DFT results

Calculations on Y3SiN (#63) with r2SCAN yield a single-crystal elastic constant C44 of 64.4 GPa, a single-crystal elastic constant C55 of 68.9 GPa and a single-crystal elastic constant C66 of 74.3 GPa.

With r²SCAN+rVV10, we obtain for CdSb6S8I4 (P-1) a single-crystal elastic constant C24 of 1.7 GPa, a single-crystal elastic constant C25 of -3.0 GPa, a single-crystal elastic constant C26 of 2.3 GPa, a single-crystal elastic constant C34 of -0.7 GPa, a single-crystal elastic constant C35 of 4.3 GPa and a single-crystal elastic constant C36 of 0.8 GPa.

Calculations on CoV3(PO4)6 (#1) with r²SCAN+U yield a single-crystal elastic constant C45 of 0.3 GPa, a single-crystal elastic constant C46 of 5.2 GPa and a single-crystal elastic constant C56 of 5.5 GPa.

With r2SCAN, we obtain for VNiP (P-62m) a single-crystal elastic constant C11 of 323 GPa, a single-crystal elastic constant C12 of 104 GPa, a single-crystal elastic constant C13 of 122 GPa, a single-crystal elastic constant C33 of 275 GPa and a single-crystal elastic constant C44 of 119 GPa.

Calculations on Mg3In2Al (#65) with r2SCAN yield a single-crystal elastic constant C44 of 19.1 GPa, a single-crystal elastic constant C55 of 20.8 GPa and a single-crystal elastic constant C66 of 26.3 GPa.

Calculations on TiNb2Se6 (#12) with r²SCAN+rVV10 yield a single-crystal elastic constant C11 of 47.6 GPa, a single-crystal elastic constant C12 of 21.3 GPa, a single-crystal elastic constant C13 of 24.7 GPa, a single-crystal elastic constant C22 of 136 GPa, a single-crystal elastic constant C23 of 23.1 GPa and a single-crystal elastic constant C33 of 111 GPa.

With r²SCAN+rVV10, we obtain for C6H4N10S2Zn (#15) a single-crystal elastic constant C46 of 0.8 GPa.

Calculations on K2Fe(SO4)2·6H2O Tutton salt with r²SCAN+U yield a single-crystal elastic constant C44 of 10.0 GPa, a single-crystal elastic constant C55 of 15.4 GPa, a single-crystal elastic constant C66 of 9.6 GPa, a single-crystal elastic constant C15 of -4.9 GPa, a single-crystal elastic constant C25 of 0.1 GPa and a single-crystal elastic constant C35 of -1.1 GPa.

Calculations on ordered TiSe1.5S0.5 (#6) with r²SCAN+rVV10 yield a single-crystal elastic constant C44 of 13.5 GPa, a single-crystal elastic constant C55 of 12.8 GPa, a single-crystal elastic constant C66 of 46.9 GPa, a single-crystal elastic constant C15 of 3.9 GPa, a single-crystal elastic constant C25 of -4.0 GPa and a single-crystal elastic constant C35 of 0.2 GPa.

With r2SCAN, we obtain for AuInO2 (#194) a single-crystal elastic constant C11 of 185 GPa, a single-crystal elastic constant C12 of 82.2 GPa, a single-crystal elastic constant C13 of 113 GPa, a single-crystal elastic constant C33 of 352 GPa and a single-crystal elastic constant C44 of 15.6 GPa.

Calculations on Y3IrCu2Al3 (#189) with r2SCAN yield a single-crystal elastic constant C11 of 130 GPa, a single-crystal elastic constant C12 of 66.2 GPa, a single-crystal elastic constant C13 of 80.4 GPa, a single-crystal elastic constant C33 of 129 GPa and a single-crystal elastic constant C44 of 47.4 GPa.

Calculations on Li8NbO6 (P-1) with r2SCAN yield a single-crystal elastic constant C24 of -0.4 GPa, a single-crystal elastic constant C25 of -23.3 GPa, a single-crystal elastic constant C26 of -4.2 GPa, a single-crystal elastic constant C34 of 2.8 GPa, a single-crystal elastic constant C35 of -11.4 GPa and a single-crystal elastic constant C36 of 3.2 GPa.